DFT results

When electron transport in MgAl2O4 spinel is calculated with PBEsol on HSE06 bands, the multivalley density of states effective mass (300 K) is 0.39 m₀, the effective DOS at 300 K is 0.61 ×10¹⁹ per cm³, the modelled thermopower at 300 K for a carrier density of 1 × 10¹⁸ cm⁻³ is -320 μV K⁻¹, the modeled maximum power factor at 300 K is 8.7 μW/(cm K²), the optical permittivity ε_opt is 2.80 and the total dielectric constant (electronic + ionic) is 7.7.

When holes in Sn2GeF8 in C2/m is calculated with HSE06 + SOC, the Seebeck coefficient (1e+18 cm⁻³ doping, 300 K) is 734 μV K⁻¹, the Seebeck coefficient (1e+19 cm⁻³ doping, 300 K) is 535 μV K⁻¹, the Seebeck coefficient (1e+20 cm⁻³ doping, 300 K) is 338 μV K⁻¹ and the Seebeck coefficient (1e+21 cm⁻³ doping, 300 K) is 149 μV K⁻¹.

When Sc2AlVO6 in R3 is calculated with r2SCAN+U, the Sc-projected ⟨ωph⟩ is 279 1/cm, the Al-projected ⟨ωph⟩ is 393 1/cm, the V-projected ⟨ωph⟩ is 303 1/cm and the O-projected ⟨ωph⟩ is 449 1/cm.

When orthorhombic NbPt2 in Immm is calculated with r2SCAN, the phonon energy at which the cumulative resistivity at 77 K reaches 50% of its total is 14 meV.

We ran r2SCAN + SOC on electron transport in trigonal SrZnO2 in P3121 and found that its Seebeck coefficient (1e+18 cm⁻³ doping, 600 K) is -460 μV K⁻¹, its Seebeck coefficient (1e+19 cm⁻³ doping, 600 K) is -265 μV K⁻¹ and its Seebeck coefficient (1e+20 cm⁻³ doping, 600 K) is -101 μV K⁻¹.

When monoclinic BiSbTe3 in P21/m is calculated with r2SCAN+rVV10 and r2SCAN, the Raman shift of the strongest line is 93 1/cm, the area percentage of the strongest Raman peak is 20, the Raman scattering efficiency S of the strongest mode is 84000 ×10⁻⁹ per cm per sr, the sum of the scattering efficiencies of all Raman lines is 420000 ×10⁻⁹ per cm per sr and the average electronic contribution to the dielectric constant is 22.08.

We ran r2SCAN on monoclinic Pr(SO4)(OH) in P21/c and found that its vibrational free energy at 50 K is 115 meV atom⁻¹, its vibrational free energy at 100 K is 113 meV atom⁻¹, its vibrational free energy at 200 K is 104 meV atom⁻¹, its vibrational free energy at 298 K is 90 meV atom⁻¹, its vibrational free energy at 600 K is 14 meV atom⁻¹ and its vibrational free energy at 1000 K is -135 meV atom⁻¹.

We ran r2SCAN on monoclinic Ca2MoO5 in C2 and found that its formation energy from the elements is -2.80 eV atom⁻¹.

We ran HSE06 on the Nb 3d5/2 core level of TiNbN2 in P4/mmm and found that its core-electron binding energy (CEBE) measured from the Fermi level is 203.20 eV.

We ran r2SCAN and r2SCAN+rVV10 on monoclinic AgAuCl4 in C2/c and found that its frequency of the highest polar LO mode is 350 1/cm.

We ran r2SCAN + SOC on electron transport in rock salt AlN and found that its Seebeck coefficient (1e+18 cm⁻³ doping, 600 K) is -570 μV K⁻¹, its Seebeck coefficient (1e+19 cm⁻³ doping, 600 K) is -373 μV K⁻¹, its Seebeck coefficient (1e+20 cm⁻³ doping, 600 K) is -188 μV K⁻¹ and its Seebeck coefficient (1e+21 cm⁻³ doping, 600 K) is -68 μV K⁻¹.

When hexagonal Al4SiC4 is calculated with r2SCAN, the maximum phonon frequency is 917 1/cm, the phonon band centre is 500 1/cm, the Debye temperature from the mean lattice vibrational frequency is 958 K, the largest gap in the phonon spectrum is 29 1/cm, the zero-point energy correction is 92.9 meV atom⁻¹ and the constant-volume specific heat (Cv, 298 K) is 0.770 kJ/(kg K).

We ran r2SCAN on Cs2NaC6N9 in P63/m and found that its mean force-constant self-term for Cs is 26 N/m, its mean force-constant self-term for Na is 50 N/m, its mean force-constant self-term for C is 926 N/m and its mean force-constant self-term for N is 601 N/m.

We ran r2SCAN + SOC on holes in La(CN2)F in Cmcm and found that its Seebeck coefficient (1e+18 cm⁻³ doping, 900 K) is 646 μV K⁻¹, its Seebeck coefficient (1e+19 cm⁻³ doping, 900 K) is 448 μV K⁻¹, its Seebeck coefficient (1e+20 cm⁻³ doping, 900 K) is 256 μV K⁻¹ and its Seebeck coefficient (1e+21 cm⁻³ doping, 900 K) is 102 μV K⁻¹.

When the XPS O 1s signal of pyrochlore Bi2Sn2O7 is calculated with HSE06, the core-level-to-VBM binding energy difference is 526.74 eV.

We ran r2SCAN + SOC on rucklidgeite (PbBi2Te4) (remark: The undoped crystal's own electrons and holes change the coefficient by 10 μV/K or more up to 10¹⁹ per cm³ at 300 K, up to 10²⁰ at 600 K and up to 10²⁰ at 900 K, and the second set's often at heavier doping and lower temperature too. Those values hang on the gap, and on giving electrons and holes the same relaxation time. r2SCAN usually makes a gap too narrow. HSE06 gives these bands a gap of 0.11 eV) and found that its intrinsic conductivity per unit relaxation time (σ/τ) at T = 300 K is 0.42 ×10¹⁸ per Ω m s, its intrinsic conductivity per unit relaxation time (σ/τ) at T = 600 K is 2.5 ×10¹⁸ per Ω m s and its intrinsic conductivity per unit relaxation time (σ/τ) at T = 900 K is 5.6 ×10¹⁸ per Ω m s.

We ran r2SCAN on Pt3CrO8 in P63mc (at 600 K) and found that its κL,a is 18 W/m-K, its κL along b is 18 W/m-K and its lattice thermal conductivity along the c axis is 9.3 W/m-K.

When rhombohedral Sc2(SeO3)3·3H2O in R3c is calculated with r2SCAN (remark: signs depend on the cell's orientation), the electro-optic coefficient r33 is 4.75 pm/V, the electro-optic coefficient r13 is -1.15 pm/V, the electro-optic coefficient r51 is -0.28 pm/V and the electro-optic coefficient r22 is 0.08 pm/V.

We ran r2SCAN + SOC on hole-type charge carriers in rhombohedral LiYSe2 in R-3m and found that its (S²σ/τ)_max at T = 300 K is 6.8 ×10¹⁰ W/(m K² s), its (S²σ/τ)_max at T = 600 K is 20 ×10¹⁰ W/(m K² s) and its (S²σ/τ)_max at T = 900 K is 36 ×10¹⁰ W/(m K² s).

When Mg(IO3)2 in P21 (at 300 K) is calculated with r2SCAN, the κL,a is 2.9 W/m-K, the κL along b is 1.6 W/m-K and the lattice thermal conductivity along the c axis is 2.8 W/m-K.

When monoclinic SrRh2(SeO3)4 in P2/m is calculated with HSE06, the optical permittivity ε_opt is 4.11, the index of refraction (n) is 2.03, the birefringence is 0.145, the normal-incidence reflectance below the band gap is 0.115 and the electronic polarizability αe is 32.2 Å³ per formula unit.

When monoclinic NiV2O6 in C2/m (at T = 600 K) is calculated with r2SCAN+U, the phonon frequency below which 50% of the heat is carried is 100 1/cm and the phonon frequency below which 90% of the heat is carried is 719 1/cm.

We ran HSE06 + SOC on hole-type charge carriers in rhombohedral Ba3LaIrO6 in R-3c (remark: The holes are so heavy that they may hop rather than move in bands, which the calculation assumes) and found that its (S²σ/τ)_max at T = 300 K is 5.9 ×10¹⁰ W/(m K² s), its (S²σ/τ)_max at T = 600 K is 5.0 ×10¹⁰ W/(m K² s) and its (S²σ/τ)_max at T = 900 K is 4.1 ×10¹⁰ W/(m K² s).

When tetragonal SrB2C2 in I4/mcm (at T = 600 K) is calculated with r2SCAN, the phonon thermal conductivity in the a direction inside one 100 nm grain is 20 W/m-K, the b-axis lattice thermal conductivity of a single 100 nm grain is 20 W/m-K and the grain-interior phonon thermal conductivity parallel to c at 100 nm grain size is 3.8 W/m-K.